Si(100)-(2×1), with one OH and one H on each dimer, and every OH on the same side of the row, reaction O-H* + SiCl4 → O-SiCl3* + HCl (first ligand exchange), 1.18 nm² cell
functional: transition-state theory on HSE06-D3(BJ)//r²SCAN+rVV10 with a ωB97M-V cluster correction
remark: r2SCAN+rVV10 missed its lab check on barriers
log10 k for the surface reaction of the adsorbed reactant (k in s⁻¹, 300 °C): 6.7
log10 k for the surface reaction of the adsorbed reactant (k in s⁻¹, 400 °C): 7.4